HfNi₄Si₄TiZr in Imm2, No. 44 was studied in vdW-DF-cx (remark: doubtful: it includes the strain energy of another functional's geometry), where its formation energy referenced to the Immm phases of Hf₂ZrNi₄Si₄ and Ti₂ZrNi₄Si₄ equals 4.843 meV/atom.